post-reaction complex of the gas-phase protolysis Sn(N(CH₃)₂)4 + N₂H₄ → Sn(N(CH₃)₂)3(NH₂NH) + HN(CH₃)₂, singlet spin state | PW6B95-D3(BJ)//ωB97X-D3(BJ) (remark: not checked against measurements) | relative enthalpy ΔH at 298 K (isolated reactants taken as zero): -39.5 kJ mol⁻¹
gas-phase encounter complex of MoO₂Br₂ and Si(NH₂)₄ leading to MoO₂(NH₂)Br and SiBr(NH₂)₃, singlet; second reactant: a molecular model of an amino group; surface modeled: silicon nitride | r²SCAN-D4//ωB97X-D3(BJ) (remark: not checked against measurements) | relative enthalpy ΔH at 298 K (isolated reactants taken as zero): -92.8 kJ mol⁻¹
post-reactive complex in the gas-phase abstraction reaction of IrCl₃ with SiCl₃ to give IrCl₂ and SiCl₄, quartet state | PBE0-D3(BJ)//ωB97X-D3(BJ) (remark: not checked against measurements; strong spin-orbit coupling is left out) | relative enthalpy ΔH at 298 K (isolated reactants taken as zero): -210.4 kJ mol⁻¹
reactant adduct in the vapor-phase protolysis step Rh(CH₂CHCH₂)(CO)₂ + PH₃ → Rh(PH₂)(CO)₂ + CH₃CHCH₂, singlet spin state | ωB97M-V//ωB97X-D3(BJ) (remark: not checked against measurements) | relative enthalpy ΔH at 298 K (isolated reactants taken as zero): -36.5 kJ mol⁻¹
an intermediate of the gas-phase ligand exchange IrCl3 + AlI3 → IrCl2I + AlClI2, triplet, with both the old and the new bonds | PW6B95-D3(BJ)//ωB97X-D3(BJ) (remark: not checked against measurements; strong spin-orbit coupling is left out) | relative enthalpy ΔH at 298 K (isolated reactants taken as zero): -199.5 kJ mol⁻¹
the reactant complex of the gas-phase protolysis Pt(MeCp)(CH3)2F + HF → Pt(MeCp)(CH3)F2 + CH4, singlet | ωB97M-V//ωB97X-D3(BJ) (remark: not checked against measurements) | relative enthalpy ΔH at 298 K (isolated reactants taken as zero): -67.9 kJ mol⁻¹
pre-reaction complex of the gas-phase oxygen-atom transfer Mo(CH₂CHCHCH₂)₂ + N₂O → MoO(CH₂CHCHCH₂)₂ + N₂, total spin 1 | r²SCAN-D4//ωB97X-D3(BJ) (remark: not checked against measurements) | relative enthalpy ΔH at 298 K (isolated reactants taken as zero): -32.2 kJ mol⁻¹
reactant complex of the gas-phase ligand exchange Ru(Me-amd)2(CO)2 + AlCl3 → Ru(Me-amd)Cl(CO)2 + Al(Me-amd)Cl2, singlet; Me-amd: N,N'-dimethylacetamidinate | r²SCAN-D4//ωB97X-D3(BJ) (remark: not checked against measurements) | relative enthalpy ΔH at 298 K (isolated reactants taken as zero): -164.1 kJ mol⁻¹